First-principles data

Task: estimate the r²SCAN result for skutterudite NiP₃.
Answer: calculated band gap Eg 0.00 eV